Calculated properties

r2SCAN gives an O vacancy with added 2 H near the interface of nitrided SiO2 on the polar faces of 4H-SiC (0.9 Å into the amorphous SiO2 from interface 1, the Si face, (0001), of 4H-SiC against nitrided SiO2) (remark: one site in one model; shallow levels aren't counted) a stable charge with the Fermi level at the VBM of 4H-SiC of 2 e and a stable charge with the Fermi level at the CBM of 4H-SiC of 0.00 e.